Simulation summary

aqueous [MoF2(OH)2(H2O)2]⁻, octahedral, quartet / B3LYP-D4/C-PCM with no outer waters / shortest bonded Mo–F distance 2.034 angstrom / longest Mo–F bond distance 2.077 angstrom / shortest bond distance r(Mo–OH) 2.055 angstrom / longest Mo–O(hydroxo) distance 2.084 angstrom / r_min(Mo–O_water) 2.241 angstrom / d_max(Mo–OH2) 2.270 angstrom